DFT results

compound & symmetry & method & ΔE$_{f}$ [eV per atom] \\
\hline
Al$_{35}$GeAs$_{36}$ & P$\bar{3}$m1, trigonal & r²SCAN & -0.29 \\
PrLuSe3 & Pnma & r2SCAN+rVV10 & -2.16 \\
trigonal Er1 Pd3 Zn2 & P$\bar{3}$m1 & r²SCAN & -0.71 \\
Sr$_{3}$Sc$_{2}$O$_{6}$ & I4/mmm, tetragonal & r²SCAN & -3.37 \\
Mo2O3 & P4/mbm & r²SCAN & -1.77 \\
B$_{16}$Se$_{15}$S & Cm, monoclinic & r2SCAN+D4 & -0.24 \\
Na$_{2}$ReO$_{3}$ & P2$_{1}$/m, monoclinic & r2SCAN+rVV10 & -1.76 \\
As$_{3}$Se$_{2}$ & C2/m, monoclinic & rev-vdW-DF2 & 0.04 \\
Na$_{2}$Zn$_{2}$S$_{3}$ & P2$_{1}$/c, monoclinic & HSE06 & -1.03 \\
Fe$_{2}$CuGe$_{2}$ & Pmma, orthorhombic & r²SCAN & 0.01 \\
AgCuHgSnTe4 & I-4 & r²SCAN & -0.19 \\
HfZr$_{2}$N & Cmc2$_{1}$, orthorhombic & r²SCAN & -1.04 \\
Zr$_{3}$Zn$_{3}$N & Fd$\bar{3}$m, cubic & r2SCAN+rVV10 & -0.88 \\
Ga$_{4}$SnSb$_{2}$Se & I$\bar{4}$2m, tetragonal & r²SCAN & -0.24 \\
Nd$_{3}$BiO$_{6}$ & Ia$\bar{3}$, cubic & r²SCAN & -3.02 \\
Ag$_{3}$InGa$_{2}$S$_{6}$ & I$\bar{4}$, tetragonal & HSE06+D3 & -0.59 \\